formula	symmetry	theory	remark	energy of formation [eV/atom]
Ba2LaNbO6	I4/m	WC	doubtful: it includes the strain energy of another functional's geometry	-3.09
Ca6Pd2SbAu3	Immm	PBEsol	-	-0.74
CrTaAs2	P-3m1	r²SCAN+rVV10	-	-0.45
Na2SrPbI6	R3	SCAN	doubtful: it includes the strain energy of another functional's geometry	-1.49
Pd3AuInSn	P3m1	PBEsol	-	-0.47
ScIn2GaN4	Pmm2	r2SCAN	-	-0.49
Pb2CdO2I2	C2/m	LDA	-	-1.16
AgHgPS4	Pc	PBEsol+D3(BJ)	doubtful: it includes the strain energy of another functional's geometry	-0.29
InGa5N6	P3m1	r²SCAN+D4	-	-0.58
BaWS4	I41/a	r²SCAN+SOC	-	-1.24
SnPbSe4O12	P-1	PBEsol+D3(BJ)	-	-1.02
La2Sc3P4As	Imm2	SevenNet-l3i5 (machine-learned potential)	-	-1.43
ScInF6	Fm-3m	HSE06	-	-3.44
Na2HgTe2	I4/mmm	PBEsol	-	-0.53
Ag3NO3S	R3c	r²SCAN+rVV10	-	-0.48
BaSrBi10	C2/m	PBEsol	-	-0.31
Mo2Al	Fmmm	PET-MAD-S 1.6 (machine-learned potential)	-	-0.10
HgZn7S6Te2	P3m1	LDA	doubtful: it includes the strain energy of another functional's geometry	-0.62
Na3Ir3SeS5	Cm	PET-OMAD-S (machine-learned potential)	-	-0.71
LiAg3Sr4As4	I-42m	LDA	-	-0.89
Ca2PbSb2	Immm	LDA	-	-0.74
Mg3Rh3In	R-3m	MS0	doubtful: it includes the strain energy of another functional's geometry	-0.50
CsRb2I3	P-3m1	HSE06	-	-1.72
Ga6SbAs5	Cm	r2SCAN	-	-0.27
TaVIr2O8	Immm	r2SCAN	-	-1.91
Cd6SSe2Te3	P3m1	PBEsol	-	-0.46
Mg2HfZrRh4	P4/mmm	HSE06	doubtful: it includes the strain energy of another functional's geometry	-1.04
CaLa2SnN	P4/mmm	rev-vdW-DF2	doubtful: it includes the strain energy of another functional's geometry	-1.05
Fr4ZnP2	R-3m	SCAN	doubtful: it includes the strain energy of another functional's geometry	-0.44
ScIn2Al	P4/mmm	HSE06	-	-0.36
CdAl2SeTe3	P1	LDA	-	-0.49
V4Au	I4/m	RPA@r²SCAN	-	-0.06